Simulation summary

α-Al2O3, Ge substituting for Al next to Mg substituting for Al (GeAl–MgAl), charge +1, spin 1/2, about C1 symmetry, nucleus: Al with 6 O at 1.79 to 2.22 Å, 2.22 Å from the atom with the most spin / DD-PBE0 on HSE06 geometries (remark: HSE06, which gave the structure, may spread the hole too far) / quadrupole coupling eQVzz/h of ²⁷Al: 5.16 MHz / net spin on the atom (in its Voronoi cell): 0.000 electrons
wurtzite AlN (space group P63mc), Y on Al's site, charge +1, spin 1/2, about Cs symmetry, nucleus: Al with 4 N at 1.85 to 1.91 Å, 1.91 Å from the atom with the most spin, mean of 2 alike / PBEsol on HSE06 geometries / quadrupole coupling eQVzz/h of ²⁷Al: 6.09 MHz / net spin on the atom (in its Voronoi cell): -0.002 electrons